crystal, space group, system, functional, remark, result
ZrCo₂Al, "P4/mmm, No. 123", "P4/mmm site ordering, fraction of unlike pairs = 33%", PBEsol+DMFT, -, maximum long-time d-shell magnetic moment in the paramagnetic phase 0.259 μ_B; max. d-shell μ_inst 1.416 μ_B; mass enhancement factor 1.492
KTi2F7, Cmmm, -, PBEsol+DMFT, -, maximum long-time d-shell magnetic moment in the paramagnetic phase 0.979 μ_B; max. d-shell μ_inst 1.206 μ_B
FeCoNi₂, "I4/mmm, No. 139", (001) plane strained biaxially by +2.4%, PBEsol+DMFT, -, maximum long-time d-shell magnetic moment in the paramagnetic phase 2.403 μ_B; max. d-shell μ_inst 2.680 μ_B
Fe₂CoSn, "F4̄3m, No. 216", -, PBEsol+DMFT, -, maximum long-time d-shell magnetic moment in the paramagnetic phase 2.527 μ_B; max. d-shell μ_inst 2.732 μ_B
L10 NiPt, -, -, PBEsol+DMFT, -, maximum long-time d-shell magnetic moment in the paramagnetic phase 0.303 μ_B; max. d-shell μ_inst 1.062 μ_B; mass enhancement factor 1.599
Ti₄CrN₄, "I4/m, No. 87", -, PBEsol+DMFT, -, maximum long-time d-shell magnetic moment in the paramagnetic phase 0.891 μ_B; max. d-shell μ_inst 2.157 μ_B; mass enhancement factor 1.612
KAgRuCl₆, "P312, No. 149", -, PBEsol+DMFT, -, maximum long-time d-shell magnetic moment in the paramagnetic phase 1.754 μ_B; max. d-shell μ_inst 2.127 μ_B
Ba2CoAuN, P4/mmm, -1% biaxial strain in the (001) plane, PBEsol+DMFT, -, maximum long-time d-shell magnetic moment in the paramagnetic phase 1.073 μ_B; max. d-shell μ_inst 1.788 μ_B; mass enhancement factor 2.784
Pt₅NiZn₄, "P4/mmm, No. 123", -, PBEsol+DMFT, -, maximum long-time d-shell magnetic moment in the paramagnetic phase 0.474 μ_B; max. d-shell μ_inst 1.044 μ_B; mass enhancement factor 1.673
CoCu₃, "Cmmm, No. 65", -, PBEsol+DMFT, -, maximum long-time d-shell magnetic moment in the paramagnetic phase 1.023 μ_B; max. d-shell μ_inst 1.618 μ_B; mass enhancement factor 2.704
MnCo₄Te₆, "R3̄, No. 148", (0001) plane strained biaxially by -1%, PBEsol+DMFT, not the ground state, maximum long-time d-shell magnetic moment in the paramagnetic phase 2.992 μ_B; max. d-shell μ_inst 3.242 μ_B
Fe₅Ni₆Si, "C2/m, No. 12", -, PBEsol+DMFT, -, maximum long-time d-shell magnetic moment in the paramagnetic phase 2.179 μ_B; max. d-shell μ_inst 2.553 μ_B
Nb₂TaVGe₄Sb₄, "I4mm, No. 107", -, PBEsol+DMFT, -, maximum long-time d-shell magnetic moment in the paramagnetic phase 0.260 μ_B; max. d-shell μ_inst 1.900 μ_B; mass enhancement factor 1.142
PtRhNi, "P3m1, No. 156", -, PBEsol+DMFT, -, maximum long-time d-shell magnetic moment in the paramagnetic phase 0.430 μ_B; max. d-shell μ_inst 1.308 μ_B; mass enhancement factor 1.612
Ti₂Sb, "P6₃/mmc, No. 194", -, PBEsol+DMFT, -, maximum long-time d-shell magnetic moment in the paramagnetic phase 0.311 μ_B; max. d-shell μ_inst 1.720 μ_B; mass enhancement factor 1.338
B2 RhIn, -, -, PBEsol+DMFT, -, maximum long-time d-shell magnetic moment in the paramagnetic phase 0.093 μ_B; max. d-shell μ_inst 1.143 μ_B; mass enhancement factor 1.144
V2MoWS8, Pmm2, -, PBEsol+DMFT, -, maximum long-time d-shell magnetic moment in the paramagnetic phase 0.292 μ_B; max. d-shell μ_inst 1.798 μ_B; mass enhancement factor 1.227
Fe7Co, I4/mmm, -, PBEsol+DMFT, -, maximum long-time d-shell magnetic moment in the paramagnetic phase 2.024 μ_B; max. d-shell μ_inst 2.472 μ_B
Fe₇Pt₂Pd₅, "P4/mmm, No. 123", fixed Fe₇Pt₂Ni₅ cell, PBEsol+DMFT, -, maximum long-time d-shell magnetic moment in the paramagnetic phase 2.393 μ_B; max. d-shell μ_inst 2.675 μ_B
MgFe₂B₂, "I4/mmm, No. 139", -, PBEsol+DMFT, not the ground state, maximum long-time d-shell magnetic moment in the paramagnetic phase 0.714 μ_B; max. d-shell μ_inst 1.831 μ_B; mass enhancement factor 1.907
D019 Fe₃Ga, -, +2% uniaxial strain parallel to [0001], PBEsol+DMFT, -, maximum long-time d-shell magnetic moment in the paramagnetic phase 1.522 μ_B; max. d-shell μ_inst 2.212 μ_B; mass enhancement factor 3.915
La₂FeIn, "P4/mmm, No. 123", -, PBEsol+DMFT, -, maximum long-time d-shell magnetic moment in the paramagnetic phase 1.252 μ_B; max. d-shell μ_inst 2.117 μ_B; mass enhancement factor 1.943
BaFeCoP₂, "I4̄m2, No. 119", -, PBEsol+DMFT, -, maximum long-time d-shell magnetic moment in the paramagnetic phase 0.163 μ_B; max. d-shell μ_inst 1.716 μ_B; mass enhancement factor 1.244
Ta₃NbFe₄Co₄Ga₄, "P4̄3m, No. 215", -, PBEsol+DMFT, -, maximum long-time d-shell magnetic moment in the paramagnetic phase 0.564 μ_B; max. d-shell μ_inst 1.747 μ_B; mass enhancement factor 1.830